{"compound": "Ca2AgSc2Ge2O8(AsO4)", "space_group": "#142", "system": "temperature: 300", "method": "Boltzmann equation in r2SCAN", "r2SCAN BTE lattice thermal conductivity at 300 K, averaged over x, y and z [W m-1 K-1]": 2.43, "minimum principal component of κph(300 K) from the BTE at the r²SCAN level [W m-1 K-1]": 2.31, "κL,max/κL,min at 300 K (r2SCAN, BTE)": 1.16, "mean phonon Γ/ω (r2SCAN, 300 K) [%]": 2.4, "proportion of κL due to wave-like phonon tunnelling at 300 K (Boltzmann equation, r2SCAN) [%]": 32.96}
{"compound": "CaCl2", "space_group": "Fm-3m", "method": "PBE0", "electronic part of the relative permittivity (εel)": 2.86, "min ω_opt(Γ) [cm⁻¹]": 150, "ω_max(Γ) with LO–TO splitting [cm⁻¹]": 277}